Computed values

LAK on r2SCAN geometries gives an O atom (neighbours Zn at 1.99 Å (which has 3 O), Zn at 2.05 Å (3 O), In at 2.16 Å (5 O), In at 2.17 Å (5 O); 2.8 Å from the defect) at an O vacancy (charge 0; the missing O was bonded to 1 In and 3 Zn; nearest metals Zn at 1.6 Å, In at 1.6 Å, Zn at 2.3 Å, Zn at 3.0 Å and Zn at 3.1 Å) in amorphous InGaZnO4 of low density (4.75 g/cm³) (remark: such values missed their lab check; a learned potential made the glass; includes a lasting rearrangement of the glass) a quadrupole coupling C_Q of ¹⁷O of -2.75 MHz and a field-gradient asymmetry η of 0.82.